| Compound | Symmetry | Case | Method | Remark | Isotropic ⁷⁵As hyperfine coupling a [MHz] | Axial ⁷⁵As hyperfine coupling b (A∥ = a + 2b) [MHz] |
|---|---|---|---|---|---|---|
| zinc-blende GaAs | F-43m | vacancy of As next to a vacancy of Ga, charge -1, spin 1/2, about Cs symmetry, nucleus: As with 4 Ga at 2.45 to 2.46 Å, 6.21 Å from the atom with the most spin, mean of 2 alike | HSE06 hybrid DFT | this charge is never the stable one; the isotropic part lacks core polarization; in a test radical the isotropic part was over 25% off the all-electron value | 30.2 | 4.51 |